Calculations on wurtzite-kesterite Ag2ZnSiS4 (temperature: 300) with Boltzmann equation in PET-MAD, on a structure that the potential relaxed and DFT didn't yield a κC/(κP + κC) at room temperature (phonon BTE, ML potential) of 39.01 %, a 4-phonon scattering normalised by total scattering for heat-transporting modes at room temperature (phonon Boltzmann equation, MLFF) of 26.1 %, a cutoff MFP giving half of the total lattice thermal conductivity at room temperature by the BTE with a machine-learned force field of 3.2 nm, a κph(300 K) along a from Boltzmann transport with a machine-learned force field of 0.45 W m⁻¹ K⁻¹, a lattice thermal conductivity along the b axis at room temperature from the Boltzmann transport equation with a machine-learning potential of 0.34 W m⁻¹ K⁻¹ and a MLIP-based BTE lattice thermal conductivity along c at room temperature of 0.44 W m⁻¹ K⁻¹.